{"formula": "Mn2Co2GaGe", "sg": "Pmc21", "xc": "DFT-r2SCAN", "plasma frequency [eV]": 4.01, "root-mean-square Fermi velocity [×10⁵ m/s]": 4.11, "resistivity–mean free path product (ρλ) [×10⁻¹⁶ Ω m²]": 14.3, "minimum unscreened plasma frequency [eV]": 3.74, "Drude plasma energy (maximum over directions) [eV]": 4.30, "product of resistivity and electron mean free path along the most favourable axis [×10⁻¹⁶ Ω m²]": 10.6}